First-principles data

Task: estimate the HSE06 hybrid DFT result for Mg₂In₂Te₅ [No. 164].
Answer: computed electronic band gap 1.1 eV

Task: estimate the G0W0@r2SCAN result for SrIrIn₂ [No. 63].
Answer: τ_e at 2 eV (G₀W₀) 7.3 fs, mean free path for inelastic scattering of 2 eV electrons at the G0W0 level 3.9 nm, mean free path for inelastic scattering of 5 eV electrons at the G0W0 level 1.0 nm, G0W0 quasiparticle lifetime of holes 2 eV below the Fermi level 5.0 fs and inelastic scattering length of holes at 2 eV in the G0W0 approximation 0.8 nm

Q: What does r2SCAN+rVV10 give for the (01-13) surface of hexagonal Sb2Te [P-3m1]?
A: The work function φ is 4.4 eV.

Task: estimate the r2SCAN meta-GGA result for SrFeN₂ [No. 2].
Answer: computed electronic band gap 0.3 eV